Simulation summary

crystal	functional	segregation energy [eV per solute]	boundary expansion [Å]
Σ3(111) Fe boundary containing both Sn and Ti solutes	VASP (PBEsol)	-0.924	1.39